Calculated properties

Ba2LuInSe5 (P21), neutral antisite Lu on the Ba sublattice (LuBa) (site 2 of 2), vs. pure elements, 36 atoms/cell by AM05 (remark: doubtful: it includes the strain energy of another functional's geometry) => formation enthalpy 2.2 eV
portlandite (CaH2O2), neutral Ca self-interstitial (Ca_i), vs. pure elements, 45 atoms/cell by rVV10 => formation enthalpy 2.0 eV
MgSc4C2S (P-6m2), neutral vacant Sc site (VSc) (6-fold site), vs. pure elements, 32 atoms/cell by OFR2 (remark: doubtful: it includes the strain energy of another functional's geometry) => formation enthalpy 5.2 eV
Ga4N3As (Pmn21), neutral vacant N site (VN) (site 2 of 3), vs. pure elements, 32 atoms/cell by PET-MAD-S 1.6 (machine-learned potential) => formation enthalpy 3.1 eV
Pb2Sn2SeTe3 (R-3m), neutral H interstitial (H_i), vs. pure elements, 32 atoms/cell by PET-MAD-S 1.6 (machine-learned potential) => formation enthalpy 1.1 eV
In3NAsSb (Cm), neutral vacant In site (VIn) (site 1 of 3), vs. pure elements, 36 atoms/cell by PET-MAD-S 1.6 (machine-learned potential) => formation enthalpy 1.6 eV
Sr2Cu3Se2O2 (I4/mmm), neutral vacant Cu site (VCu) (4-fold site), vs. pure elements, 36 atoms/cell by MACE-MPA-0 (machine-learned potential) => formation enthalpy 0.3 eV
VCrPd6 (P4/mmm), neutral Cr-on-Pd antisite (next to 4 Cr and 8 Pd), 32-atom cell, from the pure elements by GGA-PBEsol => formation enthalpy 1.3 eV
Co2Pt (Pnma), neutral antisite Co on the Pt sublattice (CoPt), 24-atom host supercell, Co-rich regime by GGA-PBEsol => formation enthalpy 0.2 eV
TiMoCu (P4/nmm), neutral antisite Mo on the Cu sublattice (MoCu), vs. pure elements, 24 atoms/cell by r²SCAN => formation enthalpy 1.2 eV
Mg2Pb4S5Se (Pmm2), neutral antisite Pb on the Mg sublattice (PbMg) (next to 4 S and 2 Se), vs. pure elements, 24 atoms/cell by PET-OMAD-S (machine-learned potential) => formation enthalpy 1.8 eV
W2Ir9Pt (P4/mmm), neutral vacant Ir site (VIr) (site 4 of 4), vs. pure elements, 48 atoms/cell by HSE (remark: doubtful: it includes the strain energy of another functional's geometry) => formation enthalpy 2.8 eV